Simulation summary

* NaSrP (P-62m): HSE06 calculated lowest direct bandgap 2.05 eV
* Cu2SnTe3 (Cc): HSE06 calculated lowest direct bandgap 0.39 eV
* realgar (arsenic monosulfide): HSE06 calculated lowest direct bandgap 2.55 eV
* KAgSrNb6Cl18 (R3): HSE06 calculated lowest direct bandgap 1.37 eV, calculated E_gap with SO coupling 1.37 eV, density ρ 3.57 g/cm^3, formation energy ΔE_cp relative to the most competing phases 43 meV per atom
* GaTeCl (Pnnm): HSE06 calculated lowest direct bandgap 3.16 eV
* RbGaTe2 (I4/mcm): HSE06 calculated lowest direct bandgap 1.96 eV, calculated E_gap with SO coupling 1.39 eV, density ρ 4.84 g/cm^3, formation energy ΔE_cp relative to the most competing phases 26 meV per atom
* Sr2MgUO6 (P21/c): HSE06 calculated lowest direct bandgap 4.12 eV, calculated E_gap with SO coupling 3.80 eV, density ρ 6.46 g/cm^3, formation energy ΔE_cp relative to the most competing phases 28 meV per atom
* GaTeI (Pnma): HSE06 calculated lowest direct bandgap 2.41 eV
* ZnZrNb2O8 (P2): HSE06 calculated lowest direct bandgap 4.91 eV
* InSiTe3 (P-31m): HSE06 calculated lowest direct bandgap 1.26 eV, calculated E_gap with SO coupling 0.81 eV
* Mg3Sb2 (P-3m1): HSE06 calculated lowest direct bandgap 1.76 eV, calculated E_gap with SO coupling 0.46 eV, density ρ 4.02 g/cm^3, formation energy ΔE_cp relative to the most competing phases 12 meV per atom; vs observed: band gap 0.82 eV (hexagonal), density 4.088 g/cm³ (α)
* La3BiO6 (C2/c): HSE06 calculated lowest direct bandgap 3.71 eV, calculated E_gap with SO coupling 3.65 eV, density ρ 6.27 g/cm^3, formation energy ΔE_cp relative to the most competing phases 25 meV per atom
* Ag2HgSI2 (Cmc21): HSE06 calculated lowest direct bandgap 2.44 eV, calculated E_gap with SO coupling 2.26 eV
* Sr2Hf7O16 (R-3): HSE06 calculated lowest direct bandgap 6.35 eV, calculated E_gap with SO coupling 6.14 eV
* Cs24Cr7O25(SO3) (P1): HSE06 calculated lowest direct bandgap 2.47 eV, density ρ 4.61 g/cm^3, formation energy ΔE_cp relative to the most competing phases 31 meV per atom
* Ga2AlAsTe3 (Cm): HSE06 calculated lowest direct bandgap 0.84 eV, calculated E_gap with SO coupling 0.74 eV